Within transition-state theory with Eckart tunneling on ωB97M-V//ωB97X-D3(BJ), the gas-phase reaction HfI4 + SiCl(OSiH3)3 → HfClI3 + SiI(OSiH3)3 (second reactant: a molecular model of a chloride; surface modeled: silica) (remark: not checked against measurements; another of the model's groups binds in the highest saddle, which may lie too low) is found to have a log10 of the fraction of collisions leading to reaction at 100 °C (high-pressure limit) of -15.8, a log10 of the fraction of collisions leading to reaction at 200 °C (high-pressure limit) of -14.0, a log10 of the fraction of collisions leading to reaction at 300 °C (high-pressure limit) of -12.8 and a log10 of the fraction of collisions leading to reaction at 400 °C (high-pressure limit) of -11.9.
Within transition-state theory with Eckart tunneling on ωB97M-V//ωB97X-D3(BJ), the gas-phase conversion of AlH(CH3)2 to AlH2(CH3) via protonolysis by H2 with release of CH4 (remark: this method missed its lab check on rates) is found to have a log10 of the fraction of collisions leading to reaction at 100 °C (high-pressure limit) of -18.8, a log10 of the fraction of collisions leading to reaction at 200 °C (high-pressure limit) of -15.7, a log10 of the fraction of collisions leading to reaction at 300 °C (high-pressure limit) of -13.6 and a log10 of the fraction of collisions leading to reaction at 400 °C (high-pressure limit) of -12.1.
the abstraction reaction Nb(CH3O)5 + OH → Nb(CH3O)4(HCHO) + H2O in the gas phase was studied in transition-state theory with Eckart tunneling on ωB97M-V//ωB97X-D3(BJ) (remark: not checked against measurements; in ωB97M-V at 300 °C it's limited by collisions, so only an upper bound; overstated, as the saddle lies below the reactants), where its log10 of the fraction of collisions leading to reaction at 100 °C (high-pressure limit) equals 0.0, its log10 of the fraction of collisions leading to reaction at 200 °C (high-pressure limit) equals 0.0, its log10 of the fraction of collisions leading to reaction at 300 °C (high-pressure limit) equals 0.0 and its log10 of the fraction of collisions leading to reaction at 400 °C (high-pressure limit) equals -0.1.
the exchange reaction NbBr5(g) + Al(N(CH3)2)3(g) → Nb(N(CH3)2)Br4(g) + Al(N(CH3)2)2Br(g) was studied in transition-state theory with Eckart tunneling on ωB97M-V//ωB97X-D3(BJ) (remark: not checked against measurements; in ωB97M-V at 300 °C it's limited by collisions, so only an upper bound; overstated, as the saddle lies below the reactants), where its log10 of the fraction of collisions leading to reaction at 100 °C (high-pressure limit) equals 0.0, its log10 of the fraction of collisions leading to reaction at 200 °C (high-pressure limit) equals 0.0, its log10 of the fraction of collisions leading to reaction at 300 °C (high-pressure limit) equals 0.0 and its log10 of the fraction of collisions leading to reaction at 400 °C (high-pressure limit) equals -0.1.
the vapor-phase conversion of SiHCl(CH3)2 and AlH3 into SiH2ClCH3 and AlH2(CH3) by exchange of ligands was studied in transition-state theory with Eckart tunneling on ωB97M-V//ωB97X-D3(BJ) (remark: not checked against measurements), where its log10 of the fraction of collisions leading to reaction at 100 °C (high-pressure limit) equals -16.8, its log10 of the fraction of collisions leading to reaction at 200 °C (high-pressure limit) equals -14.4, its log10 of the fraction of collisions leading to reaction at 300 °C (high-pressure limit) equals -12.7 and its log10 of the fraction of collisions leading to reaction at 400 °C (high-pressure limit) equals -11.6.
Within transition-state theory with Eckart tunneling on ωB97M-V//ωB97X-D3(BJ), the abstraction reaction Ta(CH3O)5 + CH3 → Ta(CH3O)4(HCHO) + CH4 in the gas phase (remark: not checked against measurements) is found to have a log10 of the fraction of collisions leading to reaction at 100 °C (high-pressure limit) of -9.4, a log10 of the fraction of collisions leading to reaction at 200 °C (high-pressure limit) of -8.6, a log10 of the fraction of collisions leading to reaction at 300 °C (high-pressure limit) of -7.9 and a log10 of the fraction of collisions leading to reaction at 400 °C (high-pressure limit) of -7.4.
Within transition-state theory with Eckart tunneling on ωB97M-V//ωB97X-D3(BJ), the gas-phase reaction MoH2Cp2 + Si(NH2)4 → MoH(NHSi(NH2)3)Cp2 + H2 (second reactant: a molecular model of an amino group; surface modeled: silicon nitride) (remark: not checked against measurements) is found to have a log10 of the fraction of collisions leading to reaction at 100 °C (high-pressure limit) of -45.4, a log10 of the fraction of collisions leading to reaction at 200 °C (high-pressure limit) of -37.0, a log10 of the fraction of collisions leading to reaction at 300 °C (high-pressure limit) of -31.5 and a log10 of the fraction of collisions leading to reaction at 400 °C (high-pressure limit) of -27.6.
the gas-phase reaction C6H5NH2 + SiCl(OSiH3)3 → HCl + Si(OSiH3)3(NHC6H5) (second reactant: a molecular model of a chloride; surface modeled: silica) was studied in transition-state theory with Eckart tunneling on ωB97M-V//ωB97X-D3(BJ) (remark: not checked against measurements), where its log10 of the fraction of collisions leading to reaction at 100 °C (high-pressure limit) equals -13.6, its log10 of the fraction of collisions leading to reaction at 200 °C (high-pressure limit) equals -12.4, its log10 of the fraction of collisions leading to reaction at 300 °C (high-pressure limit) equals -11.6 and its log10 of the fraction of collisions leading to reaction at 400 °C (high-pressure limit) equals -11.0.
the gas-phase protolysis Hf(N(CH3)2)3Cp + N2H4 → Hf(N(CH3)2)3(NH2NH) + CpH was studied in transition-state theory with Eckart tunneling on ωB97M-V//ωB97X-D3(BJ) (remark: this method missed its lab check on rates), where its log10 of the fraction of collisions leading to reaction at 100 °C (high-pressure limit) equals -17.5, its log10 of the fraction of collisions leading to reaction at 200 °C (high-pressure limit) equals -15.1, its log10 of the fraction of collisions leading to reaction at 300 °C (high-pressure limit) equals -13.5 and its log10 of the fraction of collisions leading to reaction at 400 °C (high-pressure limit) equals -12.4.
the vapor-phase abstraction reaction of SiHCl3 with oxygen atoms producing SiCl3 and OH was studied in transition-state theory with Eckart tunneling on ωB97M-V//ωB97X-D3(BJ), where its log10 of the fraction of collisions leading to reaction at 100 °C (high-pressure limit) equals -3.6, its log10 of the fraction of collisions leading to reaction at 200 °C (high-pressure limit) equals -3.5, its log10 of the fraction of collisions leading to reaction at 300 °C (high-pressure limit) equals -3.3 and its log10 of the fraction of collisions leading to reaction at 400 °C (high-pressure limit) equals -3.2.
Within transition-state theory with Eckart tunneling on ωB97M-V//ωB97X-D3(BJ), the gas-phase conversion of Hf(CH3O)3(OH) to Hf(CH3O)2(OH)2 via protonolysis by H2O with release of CH3OH (remark: this method missed its lab check on rates; overstated, as the saddle lies below the reactants) is found to have a log10 of the fraction of collisions leading to reaction at 100 °C (high-pressure limit) of -3.4, a log10 of the fraction of collisions leading to reaction at 200 °C (high-pressure limit) of -3.6, a log10 of the fraction of collisions leading to reaction at 300 °C (high-pressure limit) of -3.7 and a log10 of the fraction of collisions leading to reaction at 400 °C (high-pressure limit) of -3.8.
Within transition-state theory with Eckart tunneling on ωB97M-V//ωB97X-D3(BJ), the gas-phase protolysis MoCp2Cl2 + HI → MoCp2ClI + HCl (remark: this method missed its lab check on rates; spin-contaminated) is found to have a log10 of the fraction of collisions leading to reaction at 100 °C (high-pressure limit) of -14.0, a log10 of the fraction of collisions leading to reaction at 200 °C (high-pressure limit) of -12.0, a log10 of the fraction of collisions leading to reaction at 300 °C (high-pressure limit) of -10.7 and a log10 of the fraction of collisions leading to reaction at 400 °C (high-pressure limit) of -9.8.
the gas-phase conversion of MoF6 to Mo(PH2)F5 via protonolysis by PH3 with release of HF was studied in transition-state theory with Eckart tunneling on ωB97M-V//ωB97X-D3(BJ) (remark: this method missed its lab check on rates), where its log10 of the fraction of collisions leading to reaction at 100 °C (high-pressure limit) equals -22.1, its log10 of the fraction of collisions leading to reaction at 200 °C (high-pressure limit) equals -18.3, its log10 of the fraction of collisions leading to reaction at 300 °C (high-pressure limit) equals -15.8 and its log10 of the fraction of collisions leading to reaction at 400 °C (high-pressure limit) equals -13.9.
Within transition-state theory with Eckart tunneling on ωB97M-V//ωB97X-D3(BJ), the gas-phase conversion of Mo(NH2)Cl4 to Mo(NH2)2Cl3 via protonolysis by NH3 with release of HCl (remark: this method missed its lab check on rates) is found to have a log10 of the fraction of collisions leading to reaction at 100 °C (high-pressure limit) of -8.5, a log10 of the fraction of collisions leading to reaction at 200 °C (high-pressure limit) of -7.7, a log10 of the fraction of collisions leading to reaction at 300 °C (high-pressure limit) of -7.1 and a log10 of the fraction of collisions leading to reaction at 400 °C (high-pressure limit) of -6.7.
Within transition-state theory with Eckart tunneling on ωB97M-V//ωB97X-D3(BJ), the gas-phase abstraction Rh(EtCp)(cod) + OH → Rh(cyclo[C(CHCH3)CHCHCHCH])(cod) + H2O (cod: 1,5-cyclooctadiene) (remark: not checked against measurements; overstated, as the saddle lies below the reactants) is found to have a log10 of the fraction of collisions leading to reaction at 100 °C (high-pressure limit) of -0.9, a log10 of the fraction of collisions leading to reaction at 200 °C (high-pressure limit) of -1.5, a log10 of the fraction of collisions leading to reaction at 300 °C (high-pressure limit) of -1.9 and a log10 of the fraction of collisions leading to reaction at 400 °C (high-pressure limit) of -2.1.